CoN [F-43m]; r2SCAN; Co-projected ⟨ω<sub>ph</sub>⟩ 222 cm⁻¹; N-projected ⟨ω<sub>ph</sub>⟩ 512 cm⁻¹
monoclinic MgB<sub>12</sub>C<sub>2</sub>, holes in the valence band; r2SCAN with spin–orbit coupling; maximum PF/τ at room temperature with a Seebeck coefficient of at least 100 μV/K in magnitude 20 ×10¹⁰ W/(m K² s)
Gd2WO6 [P2/c]; r2SCAN and HSE06; static dielectric constant 21
monoclinic La<sub>2</sub>Zr<sub>2</sub>O<sub>7</sub> [No. 12], at a temperature of 300 K; r2SCAN; a-axis lattice thermal conductivity 5.4 W/mK; κ<sub>L</sub>,b 4.5 W/mK; lattice thermal conductivity κ<sub>l</sub> in the c direction 5.0 W/mK; vs observed: La2Zr2O7 (pyrochlore, Fd-3m): thermal conductivity 1.56 W/(m K), thermal conductivity 1.55 W/(m K) (approximate, at elevated temperature up to about 800 C)
SrCd2P2 [P-3m1]; HSE06; ε<sub>∞</sub> 9.15; RI 3.02; Δn 0.117; electronic zero-frequency reflectivity R(0) 0.253; electronic part of the polarisability (α<sub>el</sub>) 20.9 Å³ per formula unit
orthorhombic Zr<sub>2</sub>SeS<sub>3</sub> [No. 31], electron transport; HSE06 with spin–orbit coupling; S at carrier concentration 1e+18 cm⁻³ and T = 300 K -611 μV/K; S at carrier concentration 1e+19 cm⁻³ and T = 300 K -414 μV/K; S at carrier concentration 1e+20 cm⁻³ and T = 300 K -227 μV/K; S at carrier concentration 1e+21 cm⁻³ and T = 300 K -92 μV/K
monoclinic Nd<sub>2</sub>O<sub>2</sub>(O<sub>2</sub>) [No. 12], electron transport; r2SCAN with spin–orbit coupling; S at carrier concentration 1e+18 cm⁻³ and T = 900 K -747 μV/K; S at carrier concentration 1e+19 cm⁻³ and T = 900 K -549 μV/K; S at carrier concentration 1e+20 cm⁻³ and T = 900 K -353 μV/K; S at carrier concentration 1e+21 cm⁻³ and T = 900 K -172 μV/K
hexagonal W<sub>2</sub>MoTe<sub>6</sub> [No. 187]; r2SCAN and r2SCAN+rVV10 (remark: signs depend on the cell's orientation); r<sub>22</sub>^ion 0.03 pm/V
Tm<sub>2</sub>V<sub>2</sub>O<sub>7</sub> pyrochlore; r2SCAN+U and HSE06; frequency of the strongest IR mode 367 cm⁻¹; highest infrared intensity among the vibrational modes 6205 km/mol; IR intensity summed over all modes 18736 km/mol; frequency of the highest polar LO mode 747 cm⁻¹
BiAlO3 [Pcca]; r2SCAN; ε<sub>∞</sub> 4.37; ionic contribution to the dielectric constant 21.1; RI 2.09; Δn 0.101; electronic zero-frequency reflectivity R(0) 0.125; electronic part of the polarisability (α<sub>el</sub>) 8.43 Å³ per formula unit
monoclinic Ca<sub>2</sub>GaRuO<sub>6</sub> [No. 14], at a temperature of 600 K; r2SCAN; median mean free path (MFP) of heat-conducting phonons 14 nm; κ-weighted median phonon speed 3.8 km/s; median lifetime of the phonons responsible for heat conduction 3.0 ps
orthorhombic Li<sub>2</sub>Si<sub>2</sub>O<sub>5</sub> [No. 60]; r2SCAN; static dielectric constant 5
orthorhombic MnTeO<sub>3</sub> [No. 62]; r2SCAN+U and HSE06; static dielectric constant 17
tetragonal ScSnMoO<sub>6</sub> [No. 102]; PBEsol+U (remark: signs depend on the cell's orientation); piezoelectric coefficient d<sub>15</sub> 1.8 pC/N; piezoelectric coefficient d<sub>31</sub> 0.3 pC/N; piezoelectric coefficient d<sub>33</sub> -2.1 pC/N
Zn(HSO4)2 [P21/c], electrons; HSE06 with spin–orbit coupling; S at carrier concentration 1e+18 cm⁻³ and T = 300 K -415 μV/K; S at carrier concentration 1e+19 cm⁻³ and T = 300 K -224 μV/K; S at carrier concentration 1e+20 cm⁻³ and T = 300 K -74 μV/K
rhombohedral LaMoN<sub>3</sub> [No. 161], at a temperature of 300 K; r2SCAN; median mean free path (MFP) of heat-conducting phonons 20 nm; κ-weighted median phonon speed 3.0 km/s; median lifetime of the phonons responsible for heat conduction 6.9 ps